Task: estimate the r2SCAN+rVV10 result for monoclinic Ba$_6$PtS$_5$ (C2/m).
Answer: max. phonon frequency 249 1/cm, highest LO phonon frequency at Γ 249 1/cm, mean phonon frequency 123 1/cm, equivalent Debye temperature for the first phonon frequency moment 235 K, maximum phonon gap 25 1/cm and zero-point energy (ZPE) 22.8 meV atom⁻¹

Q: What does r2SCAN+U give for Mg2MnNbO6 (P1)?
A: The max. phonon frequency is 788 1/cm, the highest LO phonon frequency at Γ is 781 1/cm, the mean phonon frequency is 381 1/cm, the equivalent Debye temperature for the first phonon frequency moment is 730 K, the maximum phonon gap is 54 1/cm and the zero-point energy (ZPE) is 70.8 meV atom⁻¹.

Q: What does r2SCAN+rVV10 give for Rb2H2Te (C2/c) (remark: has imaginary modes)?
A: The max. phonon frequency is 4256 1/cm.

Q: What does r2SCAN meta-GGA give for Sr3In11 (Immm)?
A: The max. phonon frequency is 165 1/cm, the mean phonon frequency is 85 1/cm, the equivalent Debye temperature for the first phonon frequency moment is 164 K, the maximum phonon gap is 9 1/cm, the zero-point energy (ZPE) is 15.9 meV atom⁻¹ and the heat capacity per unit mass at constant volume and 298 K is 0.225 kJ/(kg K).

Q: What does r2SCAN+rVV10 give for monoclinic ordered Hg$_{0.5}$Cd$_{0.5}$Te (Cm)?
A: The max. phonon frequency is 158 1/cm, the highest LO phonon frequency at Γ is 158 1/cm, the mean phonon frequency is 92 1/cm, the equivalent Debye temperature for the first phonon frequency moment is 177 K, the maximum phonon gap is 7 1/cm and the zero-point energy (ZPE) is 17.1 meV atom⁻¹.

Task: estimate the r2SCAN meta-GGA result for monoclinic Sr$_2$GeF$_8$ (C2/m).
Answer: max. phonon frequency 717 1/cm and highest LO phonon frequency at Γ 717 1/cm

Q: What does r2SCAN meta-GGA give for tetragonal AcOBr (P4/nmm)?
A: The max. phonon frequency is 501 1/cm, the highest LO phonon frequency at Γ is 501 1/cm, the mean phonon frequency is 185 1/cm, the equivalent Debye temperature for the first phonon frequency moment is 356 K, the maximum phonon gap is 114 1/cm and the zero-point energy (ZPE) is 34.5 meV atom⁻¹.

Q: What does r2SCAN meta-GGA give for orthorhombic CsBeF$_3$ (Pnma)?
A: The max. phonon frequency is 994 1/cm, the highest LO phonon frequency at Γ is 994 1/cm, the mean phonon frequency is 325 1/cm, the equivalent Debye temperature for the first phonon frequency moment is 623 K, the maximum phonon gap is 63 1/cm and the zero-point energy (ZPE) is 60.4 meV atom⁻¹.

Task: estimate the r2SCAN meta-GGA result for langasite-type Ba$_3$Ga$_2$Ge$_4$O$_{14}$.
Answer: max. phonon frequency 840 1/cm, mean phonon frequency 363 1/cm, equivalent Debye temperature for the first phonon frequency moment 696 K, maximum phonon gap 126 1/cm, zero-point energy (ZPE) 67.5 meV atom⁻¹ and heat capacity per unit mass at constant volume and 298 K 0.407 kJ/(kg K)

Q: What does r2SCAN+rVV10 give for tetragonal ThNBr (P4/nmm)?
A: The max. phonon frequency is 669 1/cm, the highest LO phonon frequency at Γ is 630 1/cm, the mean phonon frequency is 236 1/cm, the equivalent Debye temperature for the first phonon frequency moment is 454 K, the maximum phonon gap is 153 1/cm and the zero-point energy (ZPE) is 44.0 meV atom⁻¹.

Q: What does r2SCAN+U give for brownmillerite-type Ca$_2$Cr$_2$O$_5$?
A: The max. phonon frequency is 801 1/cm, the mean phonon frequency is 344 1/cm, the equivalent Debye temperature for the first phonon frequency moment is 660 K, the maximum phonon gap is 47 1/cm, the zero-point energy (ZPE) is 64.0 meV atom⁻¹ and the heat capacity per unit mass at constant volume and 298 K is 0.664 kJ/(kg K).

Task: estimate the r2SCAN meta-GGA result for monoclinic Ti(AsO$_4$)F (C2/c).
Answer: max. phonon frequency 991 1/cm, highest LO phonon frequency at Γ 990 1/cm, mean phonon frequency 401 1/cm, equivalent Debye temperature for the first phonon frequency moment 770 K, maximum phonon gap 201 1/cm and zero-point energy (ZPE) 74.6 meV atom⁻¹

Task: estimate the r2SCAN meta-GGA result for rock-salt MnN (Fm-3m).
Answer: max. phonon frequency 552 1/cm, mean phonon frequency 321 1/cm, equivalent Debye temperature for the first phonon frequency moment 616 K, maximum phonon gap 0 1/cm, zero-point energy (ZPE) 59.7 meV atom⁻¹ and heat capacity per unit mass at constant volume and 298 K 0.586 kJ/(kg K)

Q: What does r2SCAN meta-GGA give for cubic Mo$_3$Zn$_2$N (P4$_1$32)?
A: The max. phonon frequency is 597 1/cm, the mean phonon frequency is 234 1/cm, the equivalent Debye temperature for the first phonon frequency moment is 448 K, the maximum phonon gap is 235 1/cm, the zero-point energy (ZPE) is 43.4 meV atom⁻¹ and the heat capacity per unit mass at constant volume and 298 K is 0.304 kJ/(kg K).

Task: estimate the r2SCAN+U result for orthorhombic YMnAlO$_5$ (Pbam).
Answer: max. phonon frequency 826 1/cm, highest LO phonon frequency at Γ 826 1/cm, mean phonon frequency 427 1/cm, equivalent Debye temperature for the first phonon frequency moment 820 K, maximum phonon gap 0 1/cm and zero-point energy (ZPE) 79.5 meV atom⁻¹

Q: What does r2SCAN+rVV10 give for rhombohedral RbTbS$_2$ (R$\bar{3}$m)?
A: The max. phonon frequency is 295 1/cm, the highest LO phonon frequency at Γ is 295 1/cm, the mean phonon frequency is 159 1/cm, the equivalent Debye temperature for the first phonon frequency moment is 305 K, the maximum phonon gap is 30 1/cm and the zero-point energy (ZPE) is 29.6 meV atom⁻¹.

Task: estimate the r2SCAN meta-GGA result for monoclinic AgTiTeO$_6$ (C2/c).
Answer: max. phonon frequency 726 1/cm, highest LO phonon frequency at Γ 714 1/cm, mean phonon frequency 378 1/cm, equivalent Debye temperature for the first phonon frequency moment 724 K, maximum phonon gap 32 1/cm and zero-point energy (ZPE) 70.2 meV atom⁻¹

Task: estimate the r2SCAN meta-GGA result for Zn2SiF8 (C2/m).
Answer: max. phonon frequency 834 1/cm, highest LO phonon frequency at Γ 834 1/cm, mean phonon frequency 337 1/cm, equivalent Debye temperature for the first phonon frequency moment 647 K, maximum phonon gap 107 1/cm and zero-point energy (ZPE) 62.7 meV atom⁻¹

Q: What does r2SCAN meta-GGA give for monoclinic ZrNbO$_4$ (P2$_1$/c) (remark: has imaginary modes; may be too low, without LO-TO splitting)?
A: The max. phonon frequency is 718 1/cm.

Task: estimate the r2SCAN+rVV10 result for erniggliite (Tl$_2$SnAs$_2$S$_6$).
Answer: max. phonon frequency 406 1/cm, highest LO phonon frequency at Γ 406 1/cm, mean phonon frequency 172 1/cm, equivalent Debye temperature for the first phonon frequency moment 329 K, maximum phonon gap 61 1/cm and zero-point energy (ZPE) 31.9 meV atom⁻¹

Q: What does r2SCAN meta-GGA give for cubic Laves phase TaCo$_2$?
A: The max. phonon frequency is 380 1/cm, the mean phonon frequency is 190 1/cm, the equivalent Debye temperature for the first phonon frequency moment is 364 K, the maximum phonon gap is 0 1/cm, the zero-point energy (ZPE) is 35.3 meV atom⁻¹ and the heat capacity per unit mass at constant volume and 298 K is 0.231 kJ/(kg K).

Task: estimate the r2SCAN+rVV10 result for orthorhombic La$_4$AsP$_2$N (Cmcm) (remark: has imaginary modes; may be too low, without LO-TO splitting).
Answer: max. phonon frequency 472 1/cm

Q: What does r2SCAN+U give for orthorhombic BaMoO$_3$ (C222$_1$)?
A: The max. phonon frequency is 728 1/cm, the highest LO phonon frequency at Γ is 717 1/cm, the mean phonon frequency is 296 1/cm, the equivalent Debye temperature for the first phonon frequency moment is 568 K, the maximum phonon gap is 0 1/cm and the zero-point energy (ZPE) is 55.1 meV atom⁻¹.

Q: What does r2SCAN meta-GGA give for orthorhombic CaNb$_2$O$_4$ (Pbcm)?
A: The max. phonon frequency is 716 1/cm, the highest LO phonon frequency at Γ is 716 1/cm, the mean phonon frequency is 382 1/cm, the equivalent Debye temperature for the first phonon frequency moment is 732 K, the maximum phonon gap is 26 1/cm and the zero-point energy (ZPE) is 71.0 meV atom⁻¹.

Task: estimate the r2SCAN meta-GGA result for tetragonal ZnGaAlSe$_4$ (I$\bar{4}$).
Answer: max. phonon frequency 382 1/cm, highest LO phonon frequency at Γ 382 1/cm, mean phonon frequency 178 1/cm, equivalent Debye temperature for the first phonon frequency moment 341 K, maximum phonon gap 54 1/cm and zero-point energy (ZPE) 33.1 meV atom⁻¹

Task: estimate the r2SCAN meta-GGA result for monoclinic K$_2$VO$_2$(PO$_4$) (P2$_1$/c).
Answer: max. phonon frequency 1211 1/cm, highest LO phonon frequency at Γ 1211 1/cm, mean phonon frequency 408 1/cm, equivalent Debye temperature for the first phonon frequency moment 783 K, maximum phonon gap 232 1/cm and zero-point energy (ZPE) 75.9 meV atom⁻¹

Task: estimate the r2SCAN meta-GGA result for orthorhombic Hf$_2$ZrN$_4$ (Cmcm).
Answer: max. phonon frequency 736 1/cm, highest LO phonon frequency at Γ 728 1/cm, mean phonon frequency 362 1/cm, equivalent Debye temperature for the first phonon frequency moment 694 K, maximum phonon gap 0 1/cm and zero-point energy (ZPE) 67.3 meV atom⁻¹

Q: What does r2SCAN meta-GGA give for monoclinic Ca$_5$Si$_2$N$_6$ (C2/m)?
A: The max. phonon frequency is 907 1/cm, the highest LO phonon frequency at Γ is 907 1/cm, the mean phonon frequency is 389 1/cm, the equivalent Debye temperature for the first phonon frequency moment is 746 K, the maximum phonon gap is 33 1/cm and the zero-point energy (ZPE) is 72.4 meV atom⁻¹.

Task: estimate the r2SCAN+rVV10 result for hexagonal KSnAs (P6$_3$mc).
Answer: max. phonon frequency 223 1/cm, mean phonon frequency 123 1/cm, equivalent Debye temperature for the first phonon frequency moment 237 K, maximum phonon gap 20 1/cm, zero-point energy (ZPE) 22.9 meV atom⁻¹ and heat capacity per unit mass at constant volume and 298 K 0.310 kJ/(kg K)

Q: What does r2SCAN meta-GGA give for Na$_4$Ga$_3$Ge$_3$O$_{12}$I sodalite?
A: The max. phonon frequency is 891 1/cm, the mean phonon frequency is 353 1/cm, the equivalent Debye temperature for the first phonon frequency moment is 677 K, the maximum phonon gap is 192 1/cm, the zero-point energy (ZPE) is 65.7 meV atom⁻¹ and the heat capacity per unit mass at constant volume and 298 K is 0.523 kJ/(kg K).

Q: What does r2SCAN meta-GGA give for tetragonal TiPt$_8$ (I4/mmm)?
A: The max. phonon frequency is 234 1/cm, the mean phonon frequency is 133 1/cm, the equivalent Debye temperature for the first phonon frequency moment is 255 K, the maximum phonon gap is 0 1/cm, the zero-point energy (ZPE) is 24.7 meV atom⁻¹ and the heat capacity per unit mass at constant volume and 298 K is 0.134 kJ/(kg K).

Task: estimate the r2SCAN+rVV10 result for Cs2PdI2Cl4 (I4/mmm).
Answer: max. phonon frequency 346 1/cm, highest LO phonon frequency at Γ 346 1/cm, mean phonon frequency 120 1/cm, equivalent Debye temperature for the first phonon frequency moment 230 K, maximum phonon gap 103 1/cm and zero-point energy (ZPE) 22.3 meV atom⁻¹